adsorbate-free Rh(111), C atom (bonded to 3 H and C; one of 2 alike) of intact adsorbed acetone, coverage 1.01 per nm² / PBEsol ΔSCF on r²SCAN+rVV10 geometries / C 1s binding energy (referenced to the Fermi level, calibrated to one measured line) 283.89 eV
non-crystalline In–Ga–Zn oxide with [In]:[Ga]:[Zn] = 1:2:1, In atom (bonded to 6 O; 3.93 Å from the defect) at interstitial H (charge -1; as H on metal; nearest metals In at 1.8 Å, Ga at 2.2 Å, Ga at 2.7 Å, Zn at 3.1 Å and In at 3.1 Å) / DFT-r2SCAN (remark: not checked against measurements; a learned potential made the glass; usually not the lowest form at this charge; without the cell's charged background, about 0.2 eV higher per unit of positive charge; with the core hole its sign may differ) / initial-state contribution to the In 1s binding energy shift from the average over In atoms in the defect-free film 0.13 eV / initial-state indium 1s core-electron binding energy minus that of the same atom without the defect 0.02 eV
indium gallium zinc oxide [P2/m, #10], V_{In}–Hf_{In}, with its cations ordered, in its lowest form at each charge / DFT-HSE06 (remark: not checked against measurements) / E_f(strained) − E_f(unstrained) for q = -2 at E_F = E_VBM, hydrostatic ΔV/V_0 = -1.5% -7 meV / E_f(strained) − E_f(unstrained) for q = -2 at E_F = E_VBM, hydrostatic ΔV/V_0 = +1.5% -1 meV / change in defect formation energy at -2% biaxial strain in the (001) plane for charge state -2, with the Fermi level at the VBM -72 meV / change in defect formation energy at +2% biaxial strain in the (001) plane for charge state -2, with the Fermi level at the VBM -59 meV / formation energy change ΔE_form at the VBM for defect charge -2 (uniaxial stress ∥ [100], -1% strain) -13 meV / formation energy change ΔE_form at the VBM for defect charge -2 (uniaxial stress ∥ [100], +1% strain) 4 meV
Au [Fm-3m], cleavage through a sheet of In on Au sites in the (111) plane, 3.39 In per nm² or 1 per 4 primitive cells of the plane, neutral cell, cut between atomic planes 2.38 Å apart / DFT-r2SCAN / unrelaxed W_sep at large separation 1.499 J m-2
silanol-terminated alpha-quartz SiO2(0001) (9.7 OH nm⁻², all geminal), ordered monolayer of the silanetriol C8H20O3Si (O-H* + R-Si(OH)3 → O-Si(OH)2R* + H2O, R = octyl), 3.25 molecules per nm², 2 per cell / BEEF-vdW on rev-vdW-DF2 geometries (remark: this kind of calculation missed its lab check; such changes were mostly too negative; the silanes aren't cross-linked) / ΔWF upon coating (vacuum-level offset, band bending not included) -0.39 eV
(-111)-oriented monoclinic ZrO2 after surface hydroxylation (4.5 × 10¹⁴ OH/cm² in bridging sites), surface O atom (bonded to 3 Zr, and to Hf of the adsorbate; 0.9 Å below the adsorbate-free surface's top heavy atom) beside the adsorbed product of the step O-H* + Hf(NEtMe)4 → O-Hf(NEtMe)3* + HNEtMe, coverage 0.75 per nm² / PBEsol ΔSCF on r²SCAN+rVV10 geometries (remark: its lab check passed, but had no case like this; the product may have lower forms) / O 1s XPS binding energy referred to the vacuum level of the surface before adsorption and calibrated to a single measured peak 534.74 eV / O 1s core-level shift with respect to the substrate line -0.09 eV
HfO2 (amorphous, 6.7 surface OH per nm²), surface Hf atom (bonded to 6 O, and to C of the adsorbate; 1.4 Å below the adsorbate-free surface's top heavy atom) beside intact adsorbed AlMe3, coverage 0.84 per nm² / r²SCAN ΔSCF on r²SCAN+rVV10 geometries (remark: its lab check passed, but had no case like this; one small patch, and a learned potential made the glass; its calibration, in a metal, may not carry over; a bond of the surface opens; less sure for a transition metal in a compound) / Hf 4f7/2 XPS binding energy referred to the vacuum level of the surface before adsorption and calibrated to a single measured peak 21.39 eV
an isolated pair of neutral Ne and Bi atoms, lowest electronic state found, positive if the Bi end is positive / scalar-relativistic r²SCAN / dipole moment at R = 2 Å -2.05 D / dipole moment at R = 2.2 Å -1.64 D / dipole moment at R = 2.4 Å -1.21 D / dipole moment at R = 2.6 Å -0.86 D / dipole moment at R = 2.8 Å -0.59 D / dipole moment at R = 3 Å -0.40 D
clean RuAl(110), C atom (in C12H13Ru; bonded to H and 2 C, and to 2 Ru of the surface) of reacted (benzene)(1,3-cyclohexadiene)ruthenium (split into C12H13Ru (on Al and Ru) and H (on Ru)), coverage 1.00 per nm² / PBEsol ΔSCF on r²SCAN+rVV10 geometries (remark: not checked against measurements; other products may be lower) / core-level C 1s binding-energy shift (relative to C bonded to H, 2 C and Ru in gaseous Ru(C6H6)(chd), 1.41, 1.42 and 2.21 Å from its heavy neighbours, after adding the adsorbate-free surface's work function) -0.83 eV
PbHgNa2 [Cmcm, #63], r2SCAN structure, axes c < b < a / r²SCAN + Boltzmann transport with a constant mean free path (remark: this method missed its lab check; so anisotropic that a polycrystal's value can lie far from the mean) / apparent Hall density at T = 295 K based on the magnitude of the average R_H 0.120 ×10²² cm⁻³ / Hall mobility per nm of mean free path at 295 K 9.24 cm²/Vs
amorphous Al2O3 with one added Cd atom, charge +2, mean over cells / PBEsol on r²SCAN geometries (remark: not checked against measurements; a learned potential made the glass; a lower path may be missing) / barrier to diffuse 10 Å from its lowest-energy site 3.16 eV
the gas-phase dissociation MeNHNH2 → CH3NNH2 + H, parent molecule: methylhydrazine / r²SCAN-D4//ωB97X-D3(BJ) (remark: not checked against measurements) / BDE at 0 K 3.06 eV
Al2O3 (amorphous, 7.2 surface OH per nm²), N atom (in C12H33HfN4; bonded to 2 C and Hf; one of 3 alike) of reacted Hf(NEtMe)4 (turned into C12H33HfN4 (with H from the slab, on O)), coverage 0.45 per nm² / r²SCAN ΔSCF on r²SCAN+rVV10 geometries (remark: its lab check passed, but had no case like this; one small patch, and a learned potential made the glass; the surface is metastable, as it has a lower form; other products may be lower) / N 1s XPS binding energy referred to the vacuum level of the surface before adsorption and calibrated to a single measured peak 402.87 eV
native-oxide model for ruthenium consisting of a disordered RuO2 layer on Ru(0001) with 3.8 OH per square nanometre, reaction O-H* + MoF6 → O-MoF5* + HF, 1.57 nm² cell, gas at 10 Pa / transition-state theory on optB88-vdW//r²SCAN+rVV10 (remark: r2SCAN+rVV10 missed its lab check on sticking probabilities; a higher saddle may lie on the way; a structure isn't fully relaxed; its electronic state is in doubt; one patch of a glass that a learned potential made; the reference surface relaxed to a lower form) / Arrhenius activation energy referenced to the adsorbed state at 250 °C 0.33 eV / common logarithm of the forward reaction rate coefficient (per second, from the adsorbed state) at 250 °C 9.8 / log10 of the rate constant of the reverse reaction in s⁻¹ at 250 °C 8.4 / log10 of the reactive sticking probability at 250 °C 0.0
gas-phase reaction RuH2(CO)4 → RuH2(CO)3 + CO / PBE0-D3(BJ) / initial-state Ru-C bond length for the ligand that is lost 1.964 angstrom / total Mayer-Wiberg bond order to the leaving ligand 0.72 / reciprocal of the compliance constant of the bond that breaks 230 N/m / sum of Bader atomic charges over the leaving ligand in the reactant -0.12 e / D_e to unrelaxed fragments 180 kJ/mol
Sn-doped polar orthorhombic Hf0.5Zr0.5O2 (Pca2₁) with Sn on 6.25% of cation sites, (001) film at +2% biaxial strain, one quasi-random Hf15Zr15Sn2O64 cell, single domain, axis 1 the long one and 3 along the polarization as counted from fluorite / DFT-PBEsol (remark: not checked against measurements) / out-of-plane d33,f of a substrate-clamped film -6.98 pm/V